Simulation summary

| Formula | Space group | System | Method | Surface energy γ̄ (mean of top and bottom surfaces) [J/m^2] | Half the trace of the mean surface stress tensor (tensile positive) [N/m] |
|---|---|---|---|---|---|
| (110)-oriented Ca4Rh3H12 surface | Im-3m | terminated by 2 H, with Ca2Rh2H2 beneath and, on the other side, terminated by 2 H, with Ca2RhH2 beneath | r2SCAN | 0.89 | 1.5 |
| (210)-oriented Y3GaC surface | Pm-3m | YGa-terminated, with Y2C beneath and, on the other side, Y2C-terminated, with YGa beneath | r2SCAN | 1.44 | 1.0 |
| (103)-oriented CaCoNiSi2 surface | I-4m2 | Co-terminated, with Si beneath and, on the other side, Ni-terminated, with Si beneath | r2SCAN | 1.36 | -0.3 |
| (01-12)-oriented ordered Zr0.75Ti0.25Zn2 surface | R3m | terminated by 6 Zn, with 2 Zr beneath and, on the other side, ZrTi-terminated, with 2 Zn beneath | r2SCAN | 1.69 | 1.5 |